1. Ni4Pd3IrSi8 (space group Cm), neutral vacant palladium site (next to 2 Ni, 2 Pd and 6 Si), 32-atom host supercell: hybrid DFT (HSE06) near-Fermi-level density of states (DOS, window half-width ≈ 0.4 eV) 0.219 states/eV per atom
2. Ni2CeP2 (space group I4/mmm), neutral nickel antisite on the phosphorus site, 25-atom host supercell: DFT (r2SCAN) (remark: doubtful: the average over energy may be far from the value at the Fermi level itself, and can even change the other way) near-Fermi-level density of states (DOS, window half-width ≈ 0.4 eV) 1.257 states/eV per atom